Calculated properties

tetragonal Tl2WBr6(101) [I4/m], 11.7 Å film | r2SCAN | work function: 4.7 eV
Ta2NbP3, (10-10) film, about 10 Å thick ({11-20} on the underlying hexagonal axes) | PBEsol | work function: 4.2 eV
tetragonal Y5P4S(100) [I4/m], 8.8 Å film | HISS | work function: 3.2 eV
tetragonal Ti4Mo(100) [I4/m], 3.6 Å film | r2SCAN | work function: 3.6 eV
tetragonal Ag8Sn(001) [I4/mmm], 8.1 Å film | r2SCAN (remark: doubtful) | work function: 4.4 eV
Ca2Mg2Cu [R-3m], (11-20) surface, 5.2 Å film | PBEsol | work function: 3.1 eV
trigonal MoCoNi(11-20) [P3m1], 3.9 Å film | PBEsol | work function: 4.4 eV
MnFe2Ni3 [P4/mmm], (101) surface, 7.2 Å film | PBEsol (remark: doubtful) | work function: 4.4 eV
WO2F2 (tungsten dioxydifluoride), two-dimensional crystal | optPBE-vdW (remark: doubtful) | work function: 9.3 eV
Al (aluminium), film with its surfaces parallel to the (10-11) planes, about 11 Å thick, with Co for the outermost Al | optB86b-vdW | work function: 4.6 eV
tetragonal Al2GeS(110) [I-42d], 5.9 Å film | EV93 | work function: 4.6 eV
Ag2Cu2TeO6, film with its surfaces parallel to the (010) planes, about 9 Å thick (on the ordered crystal's own axes) | BEEF-vdW (remark: not the ground state) | work function: 5.4 eV